First-principles data

At the DFT (r2SCAN) level, a neutral Mo vacancy in monoclinic Mo3Sc2O12 (P2/c, monoclinic) shows a total magnetic moment difference (cell with one vacancy minus perfect cell) of 0.00 μB.